Calculated properties

Formula; System; Method; Remark; Result
amorphous InGaZnO₄ generated with a cooling rate of 3 K/ps; "H atom (of a hydroxyl; nearest O at 0.980 and 1.93 Å; its O has In at 2.11 Å (which has 6 O), In at 2.14 Å (6 O)) at interstitial H (charge +1; as a hydroxyl; nearest metals In at 2.6 Å, Zn at 2.6 Å, In at 2.6 Å, Ga at 2.7 Å and Zn at 2.9 Å)"; r2SCAN meta-GGA; "such values missed their lab check, which had only other elements; a learned potential made the glass; includes a lasting rearrangement of the glass"; "²H quadrupolar coupling constant (C_Q) 0.247 MHz; quadrupolar asymmetry parameter η_Q 0.10"
bare Ge(100) in the p(2×2) buckled-dimer reconstruction; reaction AsH3 → AsH2* + H*, 1.28 nm² cell, gas at 10 Pa; transition-state theory on r²SCAN+rVV10; "this method missed its lab check on sticking probabilities; a lower path may exist"; "Arrhenius activation energy of the reaction from the adsorbed state at 250 °C 0.32 eV; log10 of the prefactor of the reaction from the adsorbed state in s⁻¹ at 250 °C 12.3; log10[k(250 °C)/s⁻¹] for the adsorbed precursor state reacting 9.3; log10 of the back-reaction rate constant in s⁻¹ at 250 °C 2.0; log₁₀ of the forward reaction rate per surface site (s⁻¹) at 250 °C, back reaction ignored 4.3"
the gas-phase dissociative ionization e⁻ + WBr3 → WBr2⁺ + Br + 2 e⁻; -; B2GP-PLYP-D3(BJ)//ωB97X-D3(BJ); not checked against measurements; thermodynamic threshold (T = 0 K) 11.67 eV
an extra Co atom in amorphous GeSe2; charge +1, mean over cells; r2SCAN meta-GGA; "not checked against measurements; a learned potential made the glass; the guest binds to a flaw of the glass in some cells"; E_m for migration 10 Å away from the lowest-energy site 1.12 eV
H-transfer step from adsorbed CH₂CH₂OH to the Ru(0001) surface, CH₂CH₂OH* → CH₂CHOH* + H*; -; optB88-vdW//rev-vdW-DF2; not checked against measurements; reaction energy for separately adsorbed reactants and products -0.28 eV
gaseous C2F6; name: hexafluoroethane; ωB97X-D3(BJ); -; "ZPE correction 0.807 eV; lowest harmonic vibrational frequency 67 cm^-1; maximum harmonic vibrational wavenumber 1434 cm^-1"
amorphous Al2O3 with 7.2 OH per nm²; "Mo(CO)6 adsorbed on a full inhibitor layer of acetic acid (bound by AcOH + OH* → C2H3O2* + H2O; 5.4 per nm²), 1.11 nm² cell"; transition-state theory on optB88-vdW//r²SCAN+rVV10; "not checked against measurements; one patch of a glass that a learned potential made; the reference layer relaxed to a lower form; the slab has a lower form; with estimated vibrations"; "molecular desorption activation energy from the local Arrhenius slope at 250 °C 0.58 eV; base-10 logarithm of the rate constant for desorption of the intact molecule in s⁻¹ at 150 °C 9.5; base-10 logarithm of the rate constant for desorption of the intact molecule in s⁻¹ at 250 °C 10.8; base-10 logarithm of the rate constant for desorption of the intact molecule in s⁻¹ at 350 °C 11.7"
reaction Mo(CH2CHCH2)4(g) + NH3(g) → Mo(s) + 11/3 CH3CHCH2(g) + HCN(g); -; CCSD(T) with measured sublimation enthalpies; -; ΔH_rxn(298 K) -0.76 eV